First-principles data

compound, symmetry, system, theory, calculated energy gap [eV]
FeNiB2, Amm2, -0.75% uniaxial strain along [100], DFT (PBE), 0.00
WGeO4, Pnna, +1% biaxial strain in the (010) plane, DFT (PBE), 1.57